Within HSE06 hybrid DFT, GeO<sub>4</sub>Si (C222<sub>1</sub>) is found to have a theoretical band gap of 6.14 eV.
Within GGA-PBEsol, the (100) surface of Zr4CAs4 (I4/mmm) (9.3 Å film) is found to have a mean nearest-neighbour distance of 2.448 Å, a slab thickness d between the centres of the outermost atoms of 7.895 Å and a shortest interatomic distance of 2.035 Å.
CoRuTa<sub>2</sub> (P4/mmm) was studied in PBE+rVV10L (remark: not the ground state), where its magnetic moment equals 0.37 Bohr magnetons per atom.
The (100) surface of LaOs2Si2 (I4/mmm) (4.2 Å film) was studied in GGA-PBEsol, where its γ<sub>surf</sub> equals 2.27 J/m2.
Within HSE06@PBE, a freestanding sheet of Hf<sub>2</sub>OS<sub>5</sub>Sn is found to have a theoretical band gap of 2.15 eV.
Within r2SCAN meta-GGA, a neutral interstitial boron atom in AuLa (Cmcm) (24-atom simulation cell, -0.5% equibiaxial strain parallel to (001)) is found to have a density of states N(E) averaged over approximately E<sub>F</sub> ± 0.4 eV of 0.752 states/eV per atom.
HfSi<sub>2</sub>Ti(010) (P2<sub>1</sub>/m) (7.4 Å thick film) was studied in GGA-PBE (remark: doubtful: it includes the strain energy of another functional's geometry), where its γ<sub>surf</sub> equals 1.89 J/m2.
Within GGA-PBEsol, BrCl<sub>2</sub>CsCu(100) (Cmcm) (10.8 Å thick film) is found to have a mean nearest-neighbour distance of 2.640 Å, a slab thickness d between the centres of the outermost atoms of 10.37 Å and a shortest interatomic distance of 2.288 Å.
Pb<sub>2</sub>SSe(100) (P4/nmm) (8.6 Å thick film) was studied in PW91 (remark: doubtful: it includes the strain energy of another functional's geometry), where its γ<sub>surf</sub> equals 0.24 J/m2.
beta-germanium(IV) nitride was studied in r2SCAN meta-GGA, where its theoretical largest spacing between adjacent energy levels near the Fermi level equals 2.607 eV and its theoretical occupied-unoccupied gap equals 2.607 eV.
niobium arsenide (I4<sub>1</sub>md) was studied in PET-MAD-S 1.6+D3(BJ) (machine-learned potential), where its formation energy per atom equals -0.83 eV atom⁻¹.
Within r²SCAN+D4, alpha-bismuth(0001) (7.8 Å thick film) is found to have a γ<sub>surf</sub> of 0.26 J/m2. When Bi (phase not stated) is measured, the mean surface energy is 0.501 J/m² (509 to 518 K).
Within PET-OMat-S (machine-learned potential), In6As2Sb3P (Cm) is found to have a V/N of 26.9 Å³ per atom.
Ag<sub>3</sub>Ni<sub>2</sub> (C2/m) was studied in EAM (force field) (remark: without LO-TO splitting), where its highest phonon wavenumber at q = 0 (without LO–TO splitting) equals 228 cm⁻¹.
Tin replacing gallium (site 2 of 3) in AlGa<sub>3</sub>S<sub>6</sub> (R3) (site fraction 1/9) was studied in GGA-PBEsol (remark: doubtful), where its net μ<sub>spin</sub> per cell equals 0.367 Bohr magnetons and its max. atomic spin moment m<sub>s</sub> equals 0.068 Bohr magnetons.
A neutral sulfur vacancy (next to 1 Cd, 1 Mg and 2 Zn) in Cd<sub>2</sub>MgS<sub>4</sub>Zn (Pm) (biaxial strain: -1.2%, strain plane: (001) ({10-10} in the hexagonal basis), cell size: 32 atoms, reference: pure elements) was studied in PET-OMat-S+D3(BJ) (machine-learned potential), where its formation energy E<sub>f</sub> equals 3.34 eV.